First-principles data

BaCdCO₃F₂ (P6₃/m, hexagonal) by DFT (r2SCAN) → ΔE_f -2.50 eV/atom
Pb3Zn2SeTe4 (R3m) by DFT-PBEsol (remark: without LO-TO splitting) → top zone-centre optical mode 193 cm⁻¹
rhombohedral boron nitride, under 3 GPa by r2SCAN+rVV10 → frequency of the lowest Γ-point optical mode (negative values denote imaginary frequencies) 747.4 cm⁻¹, average lattice thermal conductivity of the isotopically pure crystal at 300 K 403.0 W/m·K
MgTiF6 (Fm-3m) by DFT (LDA) (remark: doubtful) → hole conductivity effective mass (directional harmonic mean) 3.219 m₀
Rb₂V₂Br₃Cl₃ (Pm, monoclinic) by PBEsol+SOC (remark: not the ground state) → max. atomic spin moment m_s 2.602 μ_B, maximum absolute local orbital moment 0.022 μ_B
barium strontium nickel oxide BaSr₂NiO₄ (C2/c, monoclinic) by r2SCAN+rVV10 → cell volume per atom 16.2 Å³/atom
BeHg3S4 (I-42m) by DFT (r2SCAN) → CBM effective mass 0.11 m₀
KTlCu₄Nb₂S₈ (Pm, monoclinic) by DFT (LDA) (remark: doubtful) → hole conductivity effective mass (directional harmonic mean) 1.286 m₀